Simulation summary

Calculations on wurtzite AlN with Sc on 16.7% of the cation sites ((0001) film at 0% biaxial strain, one quasi-random Al40Sc8N48 cell, uniform polarization reversal through the layered hexagonal structure) with r2SCAN+rVV10 yield a transition-state cell volume normalized per cation site of 19.46 Å^3, an axial ratio c/a of the saddle-point configuration of 1.397 and a calculated bandgap energy (at the transition state) of 2.38 eV. With r2SCAN, we obtain for an O atom (bonded to 3 In at 2.02 to 2.16 Å) in amorphous In-Ga-Zn oxide (In:Ga:Zn = 2:1:1) (defect-free, quenched sample 7) (remark: such values missed their lab check; a learned potential made the glass; the sign means little, as η is near 1) a nuclear quadrupole coupling constant C_Q of ¹⁷O of -4.35 MHz and a quadrupole asymmetry parameter η of 0.98. Calculations on an isolated neutral Be–Ca atom pair (μ < 0 if Ca is δ−, lowest-energy electronic solution found) with scalar-relativistic r2SCAN yield a dipole moment with the atoms 0.3 Å apart of 0.94 D, a dipole moment with the atoms 0.35 Å apart of -4.67 D, a dipole moment with the atoms 0.4 Å apart of -4.41 D, a dipole moment with the atoms 0.45 Å apart of 0.41 D, a dipole moment with the atoms 0.5 Å apart of 0.09 D and a dipole moment with the atoms 0.6 Å apart of 3.14 D. Calculations on a freestanding 0.73 nm thick membrane with (111) surface orientation, made of Mo (Im-3m) (8 atomic layers thick, top surface covered by an ordered fluorine overlayer at 5.8 atoms nm⁻², T = 300 K, current ∥ [10-1]) with r2SCAN (remark: not checked against measurements) yield a Sharvin conductance per width GSh/W at a Fermi-level offset of -0.2 eV of 5.89 G₀/nm, a Sharvin conductance per width GSh/W at a Fermi-level offset of -0.1 eV of 6.07 G₀/nm, a Sharvin conductance per width GSh/W at a Fermi-level offset of +0.1 eV of 4.72 G₀/nm and a Sharvin conductance per width GSh/W at a Fermi-level offset of +0.2 eV of 3.29 G₀/nm. With r2SCAN+rVV10 on r2SCAN geometries, we obtain for one Bi interstitial in organosilicate glass (SiCOH) with one CH3 per Si (charge state q = +2, electron chemical potential at midgap, average over the cells' most stable sites) (remark: not checked against measurements; the glass is a bond-switching model) an E_sol (ref. bulk Bi) of 5.35 eV and an incorporation energy relative to an isolated Bi atom of 2.80 eV. With RPBE, we obtain for the oxygen interstitial (O_i) in TaSi2 (P6_222) (remark: not checked against measurements) a defect formation energy relative to the lowest-energy O site at the Ta-rich limit where a native defect becomes spontaneous of 0.88 eV, a defect formation energy relative to the lowest-energy O site at the Si-rich limit where a native defect becomes spontaneous of 1.72 eV and a formation energy relative to the most stable O site, at the midpoint of the chemical potential range of 0.00 eV. With LAK on r2SCAN geometries, we obtain for an In atom (bonded to 6 O at 2.09 to 2.28 Å) in a-InGaO (In:Ga = 1:2) (defect-free, melt-quenched sample 2) (remark: such values missed their lab check, which had only other elements; a learned potential made the glass) a ¹¹⁵In nuclear quadrupole coupling constant (C_Q) of 181 MHz. With harmonic transition-state theory on RPBE//rev-vdW-DF2, we obtain for the reaction Zn(hfac)* → Zn* + hfac* on Rh(111) (hfac: hexafluoroacetylacetonate) a log₁₀ of the forward rate constant kf (s⁻¹) at 200 °C of 10.8, a log₁₀ of the forward rate constant kf (s⁻¹) at 300 °C of 11.2, a log₁₀ of the forward rate constant kf (s⁻¹) at 400 °C of 11.4 and a log10 of the backward rate constant in site⁻¹ s⁻¹ at 300 °C and unit coverages of 11.0. With optB88-vdW//rev-vdW-DF2, we obtain for H atom transfer from adsorbed AlH(CH3)I to the Al-terminated θ-CuAl2(001) surface, leaving Al(CH3)I* (remark: the same calculation in rev-vdW-DF2 missed its lab check) an activation energy from the adsorbed reactant of 0.45 eV and an apparent activation energy relative to the gas-phase reactant of -1.46 eV. With HSE06 ΔSCF, we obtain for the mean line of the regular Zn atoms inside the amorphous InGaZnO4 in a stack of amorphous InGaZnO4 with an amorphous SiO2 overlayer (model #2) (remark: one small model of the interface) a Zn 2p3/2 core-level binding energy referenced to the a-InGaZnO4 VBM (calibrated against one experimental line) of 1018.98 eV. Calculations on an O atom (neighbours Ga at 1.81 Å (which has 4 O), Ga at 1.85 Å (4 O), Zn at 1.99 Å (5 O)) in amorphous In-Ga-Zn oxide (In:Ga:Zn = 1:4:1) (defect-free, quenched sample 1) with r2SCAN ΔSCF (remark: not checked against measurements; a learned potential made the glass) yield an O 1s core-level shift (CLS) from the mean O binding energy in the pristine film of 0.51 eV. With ωB97M-V//ωB97X-D3(BJ), we obtain for the C2F5 + Cl⁻ channel of DEA to gaseous C2F5Cl (parent molecule: chloropentafluoroethane) (remark: not checked against measurements) a thermochemical threshold Eth(0 K) of 0.08 eV.